Calculated properties

Al1 Ga1 Te3 (space group Cc) / sX-LDA / calculated VBM–CBM gap 1.11 eV
Mn1 Pd8 V2, (100)-oriented film, thickness: approx. 13 Å, indexing: ordered cell, substitution: Au for outermost Pd / HSE / calculated VBM–CBM gap 0.00 eV
Fe1 Si2 (space group Cmce), Zn dopant on a Si site (ZnSi) (site 1 of 2), on 1 of 16 sublattice sites / PBEsol+SOC (remark: doubtful: the moment doesn't fit the electron count, so bands are partly filled on this k-mesh) / net magnetic moment of the simulation cell (spin only) 1.158 μ_B / maximum spin magnetic moment on a single atom 0.666 μ_B / largest orbital moment magnitude on any atom 0.037 μ_B
Al5 Co6 Ga1 (space group Cmmm), (010) surface plane, film 12.0 angstroms in thickness / r²SCAN+rVV10 / WF 5.00 eV
C1 Si5 (space group Cmc2<sub>1</sub>), N dopant on a C site (NC), on 1 of 6 sublattice sites / vdW-DF-cx (remark: doubtful: it includes the strain energy of another functional's geometry) / substitution energy E<sub>sub</sub> -1.49 eV
Al3 Pt1 Y4 (space group Pmm2), Ga dopant on a Pt site (GaPt), on 1 of 4 sublattice sites / r²SCAN+SOC / substitution energy E<sub>sub</sub> 1.26 eV
Te6 Zr5 (space group P-3m1), Mo dopant on a Zr site (MoZr) (site 2 of 4), on 1 of 15 sublattice sites / LDA / N(E) within ~0.4 eV of E<sub>F</sub> 0.676 states/eV per atom
Mg1 Ni5 P2 (space group Immm), (010) surface plane, film 9.6 angstroms in thickness / BEEF-vdW (remark: doubtful: it includes the strain energy of another functional's geometry) / surface energy 1.64 J/m²
Al1 Mg3 Zn1 (space group C2/m) / r²SCAN-L (remark: doubtful: it includes the strain energy of another functional's geometry) / ΔE<sub>f</sub> 0.01 eV atom⁻¹
B2 Ca1 H13 N3 (space group P2<sub>1</sub>/c), C dopant on a N site (CN) (site 3 of 3), on 1 of 12 sublattice sites / LDA (remark: doubtful: it includes the strain energy of another functional's geometry) / substitution energy E<sub>sub</sub> 4.06 eV
Ca1 H4 K1 Rb1 (space group I4mm), neutral H-site vacancy (VH) (site 3 of 3), 35-atom supercell, referenced to the pure elements / HSE (remark: doubtful: it includes the strain energy of another functional's geometry) / defect formation enthalpy ΔH<sub>f</sub> 1.29 eV
N5 Nb4 (space group I4/m), (110) surface plane, film 4.8 angstroms in thickness / HSE (remark: doubtful) / WF 3.45 eV
Pd5Zn6 (space group C2/m), Ag substituting for Pd (site 3 of 3), 1 in 15 / MACE-MPA-0 (machine-learned potential) / substitution energy E<sub>sub</sub> 1.10 eV
Hf1 Mo1 Si1 (space group P31m) / vdW-DF / N(E) within ~0.4 eV of E<sub>F</sub> 0.871 states/eV per atom
Nb5Fe (space group C2/m) / HSE12s (remark: doubtful) / cell volume per atom 17.4 Å³/atom
Cu2 O4 Sc1 Y1 (space group P-3m1), (11-20) surface plane, film 6.7 angstroms in thickness / r²SCAN+rVV10 / surface energy 1.15 J/m²
Br2 H1 K1 (space group P6<sub>3</sub>/mmc), neutral H-site vacancy (VH), 32-atom supercell, referenced to the pure elements / N12 (remark: doubtful: it includes the strain energy of another functional's geometry) / defect formation enthalpy ΔH<sub>f</sub> 1.14 eV
Hg1 Se6 Sn5 (space group C2/m) / vdW-DF-C09 / N(E) within ~0.4 eV of E<sub>F</sub> 0.238 states/eV per atom
Nb1 O4 V1 (space group I4<sub>1</sub>/a), (001) surface plane, film 5.1 angstroms in thickness / GGA-PBEsol / calculated VBM–CBM gap 0.00 eV
ordered GaP<sub>0.5</sub>Sb<sub>0.5</sub> (space group C2/m) / HSE / calculated VBM–CBM gap 0.00 eV
Ca2Rh6B (space group Fm-3m) / r²SCAN / unit-cell parameter a 8.137 Å / crystal density 8.734 g cm⁻³ / average nearest-neighbour interatomic distance 2.277 Å / minimum nearest-neighbour distance 2.105 Å
ordered Mg<sub>2.5</sub>Zn<sub>0.5</sub>Ga (space group P6<sub>3</sub>/mmc), Au dopant on a Mg site (AuMg) (4-fold site), on 1 of 30 sublattice sites / GGA-PBEsol / substitution energy E<sub>sub</sub> -0.69 eV
Mg5 Sn2 (space group C2/c), neutral Mg-site vacancy (VMg) (11-fold site), simulation box of 28 atoms / SCAN+rVV10 / N(E) within ~0.4 eV of E<sub>F</sub> 0.337 states/eV per atom
Ru3 Si2 V1 (space group P4/mmm), neutral Ru-site vacancy (v<sub>Ru</sub>) (14-fold site), 24-atom supercell, referenced to the pure elements / LDA (remark: doubtful: it includes the strain energy of another functional's geometry) / defect formation enthalpy ΔH<sub>f</sub> 2.56 eV